DFT results

[DFT-r2SCAN] tetragonal LiMg4HgSi (space group No. 123), wavelength: 200, thickness: 10: CIELAB yellow-blue coordinate b* = -7, C* value in CIELAB colour space = 8, solar-weighted absorptance of a planar surface = 46 %, visible light transmission (VLT) at 10 nm film thickness = 17 %, energy width of the hyperbolic regime = 0.00 eV, ΔR between polarizations at 200 nm = 3 points
[r2SCAN+rVV10] orthorhombic Au2Zn3 (space group No. 63), wavelength: 633, thickness: 10: CIELAB yellow-blue coordinate b* = 4, C* value in CIELAB colour space = 6, solar-weighted absorptance of a planar surface = 23 %, visible light transmission (VLT) at 10 nm film thickness = 26 %, energy width of the hyperbolic regime = 0.00 eV, ΔR between polarizations at 633 nm = 8 points
[DFT-r2SCAN] MnPtGe (space group Pnma), wavelength: 633, thickness: 10: CIELAB yellow-blue coordinate b* = 1, C* value in CIELAB colour space = 1, solar-weighted absorptance of a planar surface = 43 %, visible light transmission (VLT) at 10 nm film thickness = 20 %
[r2SCAN+rVV10] cubic La7Te8 (space group No. 225), wavelength: 633, thickness: 10: CIELAB yellow-blue coordinate b* = -14, C* value in CIELAB colour space = 15, solar-weighted absorptance of a planar surface = 63 %, visible light transmission (VLT) at 10 nm film thickness = 76 %, energy width of the hyperbolic regime = 0.00 eV, ΔR between polarizations at 633 nm = 0 points
[DFT-r2SCAN] tetragonal CaMg3Co2H12 (space group No. 115), wavelength: 555, thickness: 200: CIELAB yellow-blue coordinate b* = 30, C* value in CIELAB colour space = 39, solar-weighted absorptance of a planar surface = 65 %, visible light transmission (VLT) at 200 nm film thickness = 3 %, energy width of the hyperbolic regime = 0.00 eV, ΔR between polarizations at 555 nm = 5 points
[DFT-r2SCAN] Li5Cu12Al12 (space group I-43m), wavelength: 1240, thickness: 10: CIELAB yellow-blue coordinate b* = 3, C* value in CIELAB colour space = 7, solar-weighted absorptance of a planar surface = 23 %, visible light transmission (VLT) at 10 nm film thickness = 26 %, energy width of the hyperbolic regime = 0.00 eV, ΔR between polarizations at 1240 nm = 0 points
[DFT-PBEsol] orthorhombic Pr2CuSn4 (space group No. 62), wavelength: 633, thickness: 10: CIELAB yellow-blue coordinate b* = 2, C* value in CIELAB colour space = 2, solar-weighted absorptance of a planar surface = 39 %, visible light transmission (VLT) at 10 nm film thickness = 20 %, energy width of the hyperbolic regime = 0.00 eV, ΔR between polarizations at 633 nm = 2 points
[DFT-PBEsol] tetragonal TaNb2N4 (space group No. 123), wavelength: 633, thickness: 10: CIELAB yellow-blue coordinate b* = 8, C* value in CIELAB colour space = 13, solar-weighted absorptance of a planar surface = 37 %, visible light transmission (VLT) at 10 nm film thickness = 26 %, energy width of the hyperbolic regime = 0.00 eV, ΔR between polarizations at 633 nm = 13 points